First-principles data

| formula | system | method | remark | result |
|---|---|---|---|---|
| α-cristobalite SiO2(101) with 4.9 single silanols per nm² | band of the rock of CH3 bonded to C (mixed with the bend of CH bonded to two C and Hf; the higher in wavenumber of 2 such; 3 modes per cell) at the reacting site after the step O-H* + Hf(MeCp)2Me(OMe) → O-Hf(MeCp)2(OMe)* + CH4, 1.6 nm² cell | DFT-PBEsol | not checked against measurements; the product may have lower forms; rough, from few k-points | IR band intensity per simulation cell (sum over both field directions parallel to the surface) 67 km/mol |
| nitrogen substituting for oxygen in amorphous InGaZnO₄ with a low density of 5.24 g/cm³ | E_F at CBM, vs. ½N₂ and ½O₂, original O-site coordination: 1 Ga (1.87 Å) + 2 In (2.11, 2.15 Å) | DFT-HSE06 | a learned potential made the glass; not checked against measurements, and a related check on crystals missed; a single hole may be bound too weakly; one site in one model | E_f (q = 0) 4.64 eV |
| conversion of adsorbed CH₃CH₂C(O)CCCHCHCH and adsorbed oxygen into adsorbed CH₃CH₂C(O)CCCHCHC and adsorbed OH on Mo(321) | - | harmonic transition-state theory on r²SCAN+rVV10//rev-vdW-DF2 | the same calculation in rev-vdW-DF2 missed its lab check on barriers | log10 of the forward rate constant in site⁻¹ s⁻¹ at 200 °C and unit coverages -1.8; log10 of the forward rate constant in site⁻¹ s⁻¹ at 300 °C and unit coverages 0.9; log10 of the forward rate constant in site⁻¹ s⁻¹ at 400 °C and unit coverages 2.7; log10 of the reverse reaction rate per site in s⁻¹ at unit coverages and 300 °C 2.8 |
| gaseous Ta(NH2)2 | name: diamidotantalum | ωB97M-V//ωB97X-D3(BJ) | a ground state's spin is unsure | ΔE for cation relaxation from the neutral equilibrium structure -0.21 eV |
| AlN (wurtzite), B content 16.7% of cation sites | (0001) film, ε_xx = ε_yy = -3%, single SQS cell (Al₄₀B₈N₄₈) | r²SCAN+rVV10 | - | mean Al charge state from Bader partitioning, positive for electron loss 2.50 e; mean B charge state from Bader partitioning, positive for electron loss 2.23 e; mean N charge state from Bader partitioning, positive for electron loss -2.46 e |
| CdCl₄²⁻ ion in water solution | tetrahedral shape, 2S + 1 = 1 | ωB97M-V/SMD//B3LYP-D4 with no outer waters | - | energy of the highest occupied molecular orbital -9.589 eV; LUMO energy (may be a diffuse state) 0.928 eV; implicit-solvent free energy of solvation -680.6 kJ/mol; magnitude of the dipole moment with the center of mass as origin 0.05 D |
| fluorinated monoclinic HfO2(-111), with 18.3 F per nm² | etch step *HfF4 + HCl(g) → *HfF4-Cl + H (on 1 O) (HCl splitting its H-Cl bond), at a site where one Hf atom starts bonded to O at 1.96, O at 1.98, O at 2.22, F at 2.01, F at 2.05, F at 2.14, F at 2.34 Å, 1.31 nm² cell | r²SCAN+rVV10 | the surface is metastable, as it has a lower form | new Hf–Cl bond length in the product 2.46 Å |
| Si | (In_Si–Siᵢ) defect complex, charge 0, spin 1/2, about Cs symmetry, nucleus: Si with 6 Si at 2.46 to 2.80 Å and 1 In at 2.52 Å, part of the defect and with the most spin | DFT-HSE06 | probably depends on the cell's size; the isotropic part lacks core polarization | eigenvalue of A(²⁹Si) closest to zero -8.68 MHz; middle principal silicon-29 HFC value by magnitude -8.72 MHz; largest-magnitude principal component of A(²⁹Si) -68.1 MHz |
| monolayer ZrSe2 on a polar monolayer of α-In2Se3-type In2S3 | 1×1 on 1×1 cells, the polar layer strained to fit, as the polar layer's dipole switches from away from ZrSe2 to toward it | rev-vdW-DF2 with spin-orbit coupling | not checked against measurements; rough, as the gap is nearly or fully closed | shift of the ZrSe₂ valence band maximum relative to that of the polar layer -1.348 eV; change in the atom-averaged electrostatic potential difference V(ZrSe₂) − V(polar layer) 1.287 V |
| complex of one oxygen vacancy and 2 fluorine atoms near the a-Al₂O₃/a-InGaZn₄O₇ interface | 0.4 angstroms inside the Al₂O₃ (amorphous) from interface 2 | DFT-HSE06 | one site in one model | net spin magnetic moment in charge state 0 0.00 Bohr magnetons |
| CH2CC adsorbed on Ru(0001) precovered with 3.9 O per nm² | 1.02 nm² cell | rev-vdW-DF2 | - | q_Bader(ads) -0.69 e; ΔWF on adsorption -0.12 eV; largest harmonic frequency of the adsorbed species 3057 cm-1 |
| elementary step CH₃F* → CH₃* + F* over the silicon-terminated (021) facet of C49-phase TiSi₂ (axis convention a < c < b) | - | harmonic transition-state theory on rev-vdW-DF2 | this method missed its lab check on barriers | log10 of the rate constant of the forward reaction in s⁻¹ at 200 °C 4.1; log10 of the rate constant of the forward reaction in s⁻¹ at 300 °C 5.5; log10 of the rate constant of the forward reaction in s⁻¹ at 400 °C 6.6; log10 of the reverse reaction rate per site in s⁻¹ at unit coverages and 300 °C -14.4; log10 of the reactive uptake coefficient per gas-surface collision at T = 300 °C -7.0 |